Calculated properties

Task: estimate the PBE0-D3(BJ)/SMD//B3LYP-D4 with no outer waters result for the aqueous equilibrium [Fe(C3H4N2)(H2O)5]²⁺ + C3H4N2 ⇌ [Fe(C3H4N2)2(H2O)4]²⁺ + H2O (ligand, in any protonation state: imidazole) (remark: the same calculation in ωB97M-V/SMD missed its lab check; the method's mean absolute error on like measurements is 10.0 log units).
Answer: log₁₀ K_bind (25 °C) 2.8